Compound, Space group, System, Theory, Result
In5P2AsSb2, "Cm, monoclinic", "O_P center, 1/6 substitution", r²SCAN, cell parameter a 7.500 Å; lattice parameter b 21.81 Å; unit cell dimension c 4.370 Å; average distance from the impurity site to the 4 nearest atoms 2.313 Å; relative change in volume per atom -2.469 %
Ti3Sn, "Pm-3m, cubic", "Sc_Ti center, doped with 16.7% scandium", r²SCAN, cell parameter a 4.207 Å; average distance from the impurity site to the 12 nearest atoms 2.975 Å; relative change in volume per atom 3.861 %
Ir3PtCu4, C2/m, -, r²SCAN, cell parameter a 7.422 Å; lattice parameter b 7.499 Å; unit cell dimension c 5.283 Å; β angle of the conventional unit cell 133.9 deg
HfZrV4, "F-43m, cubic", "Na_Hf center, 1/4 substitution", r²SCAN, cell parameter a 7.381 Å; average distance from the impurity site to the 16 nearest atoms 3.230 Å; relative change in volume per atom 3.001 %
HfZrTiTe6, "P3m1, trigonal", "Ta_Hf center, 1/4 substitution", r2SCAN+D3(BJ), cell parameter a 3.886 Å; unit cell dimension c 19.98 Å; average distance from the impurity site to the 6 nearest atoms 2.818 Å; relative change in volume per atom -1.215 %
Co2AuSe4, "I4_1/amd, tetragonal", -, GGA-PBEsol, cell parameter a 7.136 Å; unit cell dimension c 10.08 Å
BeHgS2, "P-4m2, tetragonal", -, r²SCAN, cell parameter a 3.705 Å; unit cell dimension c 5.678 Å
BaAuCu, "P-6m2, hexagonal", "Ag_Au center, 1/8 substitution", r²SCAN, cell parameter a 4.543 Å; unit cell dimension c 4.469 Å; average distance from the impurity site to the 3 nearest atoms 2.640 Å; relative change in volume per atom 0.339 %
La2Ag4ZnAl3, "C222, orthorhombic", -, GGA-PBEsol, cell parameter a 6.276 Å; lattice parameter b 6.277 Å; unit cell dimension c 10.50 Å
Mg2HgZnSe4, I-42m, "Sb substituting for Mg, 1 in 8", r²SCAN, cell parameter a 6.037 Å; unit cell dimension c 11.75 Å; average distance from the impurity site to the 4 nearest atoms 2.802 Å; relative change in volume per atom 2.751 %
PdZn7, "Fm-3m, cubic", -, r²SCAN, cell parameter a 7.636 Å
Cs3As2Cl9, "P-3m1, trigonal", -, HSE, cell parameter a 7.583 Å; unit cell dimension c 9.112 Å
La5Pt2Sn, "Fmmm, orthorhombic", "Y_La center (3-fold site), 1/20 substitution", r²SCAN, cell parameter a 11.71 Å; lattice parameter b 11.63 Å; unit cell dimension c 13.97 Å; average distance from the impurity site to the 3 nearest atoms 3.013 Å; relative change in volume per atom -0.574 %
In4GaAl3P8, "Cm, monoclinic", "Ge_Al center (site 2 of 2), 1/6 substitution", r²SCAN, cell parameter a 13.90 Å; lattice parameter b 8.067 Å; unit cell dimension c 6.995 Å; average distance from the impurity site to the 4 nearest atoms 2.439 Å; relative change in volume per atom 0.648 %
TaFeGe, "P-62m, hexagonal", -, GGA-PBEsol, cell parameter a 6.181 Å; unit cell dimension c 3.729 Å; D_calc 12.49 g/cm³; mean nearest-neighbor separation 2.465 Å; shortest interatomic contact 2.382 Å
SnGe2N4, I-42d, "Bi substituting for Sn, 1 in 4", r²SCAN, cell parameter a 7.068 Å; unit cell dimension c 7.107 Å; average distance from the impurity site to the 4 nearest atoms 2.194 Å; relative change in volume per atom 2.171 %
HfZrSe3Te, "Pm, monoclinic", -, r2SCAN+D3(BJ), cell parameter a 6.581 Å; lattice parameter b 3.813 Å; unit cell dimension c 12.74 Å
Sr2Pd4Zn5, "Fmmm, orthorhombic", "Cd_Zn center (site 3 of 3), 1/15 substitution", r²SCAN, cell parameter a 5.539 Å; lattice parameter b 9.787 Å; unit cell dimension c 16.04 Å; average distance from the impurity site to the 6 nearest atoms 2.727 Å; relative change in volume per atom 1.328 %
TaNbMo6, P4/mmm, -, r²SCAN, cell parameter a 4.500 Å; unit cell dimension c 6.371 Å
InGa3AsSb3, "Cm, monoclinic", -, r²SCAN, cell parameter a 6.235 Å; lattice parameter b 5.539 Å; unit cell dimension c 10.85 Å
Mg2Cd2ZnTe5, Cm, "As substituting for Te (site 1 of 5), 1 in 15", r²SCAN, cell parameter a 7.827 Å; lattice parameter b 4.523 Å; unit cell dimension c 18.71 Å; average distance from the impurity site to the 4 nearest atoms 2.560 Å; relative change in volume per atom -1.696 %
Mg2SiO4, Fd-3m, "Be substituting for Si, 1 in 4", r²SCAN, cell parameter a 8.068 Å; average distance from the impurity site to the 4 nearest atoms 1.694 Å; relative change in volume per atom 0.257 %
BaAu2VSe4, "I222, orthorhombic", -, r²SCAN, cell parameter a 6.546 Å; lattice parameter b 8.114 Å; unit cell dimension c 8.408 Å; D_calc 6.678 g/cm³; mean nearest-neighbor separation 2.514 Å; shortest interatomic contact 2.367 Å
K3Ta2PbO9, "P-3m1, trigonal", "Ba_K center (site 1 of 2), 1/6 substitution", r²SCAN, cell parameter a 5.774 Å; unit cell dimension c 7.111 Å; average distance from the impurity site to the 12 nearest atoms 2.862 Å; relative change in volume per atom 0.671 %
L12 VCo3, -, "Sb_Co center, 1/24 substitution", r²SCAN, cell parameter a 3.511 Å; average distance from the impurity site to the 12 nearest atoms 2.582 Å; relative change in volume per atom 3.041 %
Ti3Ru3Ni2Al2, "Amm2, orthorhombic", -, r²SCAN, cell parameter a 3.103 Å; lattice parameter b 4.161 Å; unit cell dimension c 20.91 Å; D_calc 7.606 g/cm³; mean nearest-neighbor separation 2.572 Å; shortest interatomic contact 2.525 Å
Sr4NiPt11Ga16, "I4mm, tetragonal", -, r²SCAN, cell parameter a 8.610 Å; unit cell dimension c 16.31 Å
rocksalt SnTe, -, "S_Te center, doped with 12.5% sulfur", r²SCAN, cell parameter a 6.370 Å; average distance from the impurity site to the 6 nearest atoms 3.113 Å; relative change in volume per atom -0.286 %
Co3Ag3Cu2, "R3m, rhombohedral", -, r²SCAN, cell parameter a 2.675 Å; unit cell dimension c 52.56 Å
GaAl3N4, "R3m, rhombohedral", "As_N center (site 6 of 8), doped with 12.5% arsenic", r²SCAN, cell parameter a 3.136 Å; unit cell dimension c 66.11 Å; average distance from the impurity site to the 4 nearest atoms 2.526 Å; relative change in volume per atom 9.999 %
Ba2Ag3In4Ga, "C222, orthorhombic", "Pb_In center (site 3 of 3), 1/12 substitution", r²SCAN, cell parameter a 6.765 Å; lattice parameter b 6.760 Å; unit cell dimension c 11.76 Å; average distance from the impurity site to the 5 nearest atoms 2.910 Å; relative change in volume per atom 0.484 %
HfSi2, C2/c, "Zn substituting for Hf, 1 in 10", r²SCAN, cell parameter a 3.655 Å; lattice parameter b 14.75 Å; unit cell dimension c 3.627 Å; average distance from the impurity site to the 10 nearest atoms 2.808 Å; relative change in volume per atom 0.705 %